Simulation summary

1. orthorhombic Mg3FeB8 [Cmmm, No. 65]: PBE magnetic moment 0.1 μB per atom